Computed values

In the lab, LiCl (Fm-3m) shows a bulk modulus of 29.8 GPa (rocksalt, 298 K, isothermal, from compiled compressibilities). We ran revPBE on B1 lithium chloride and found that its compression modulus is 28 GPa. We ran MACE-MPA-0 (machine-learned potential) on Ga3AlN4 (R-3m) and found that its compression modulus is 212 GPa. We ran PET-MAD-S 1.6 (machine-learned potential) on CsRbZrF6 (P-3m1) (P-3m1 order with 100% unlike pairs) and found that its compression modulus is 28 GPa. When CdZnCl4 (C2/m) is calculated with BLYP+D3, the compression modulus is 40 GPa. When rhodium monotelluride (P63mc) is calculated with GGA-PBEsol, the compression modulus is 70 GPa. We ran optB88-vdW on Bi2Pd (I4/mmm) and found that its compression modulus is 51 GPa. When zinc germanium nitride (P3m1) is calculated with PET-OMat-S (machine-learned potential), the compression modulus is 142 GPa. We ran MACE-MPA-0 (machine-learned potential) on Ag5NS4Cl2 (Amm2) and found that its compression modulus is 45 GPa. We ran MACE-MPA-0+D3(BJ) (machine-learned potential) on ZnSn7O8 (I4mm) and found that its compression modulus is 56 GPa. When Ta4Co7Ge6 (Im-3m) is calculated with GGA-PBE, the compression modulus is 201 GPa. When tantalum monoxide (Pm-3m) is calculated with MACE-MPA-0 (machine-learned potential), the compression modulus is 229 GPa. When HgZnSiSe4 (I-4) is calculated with PET-OMAD-S (machine-learned potential), the compression modulus is 35 GPa.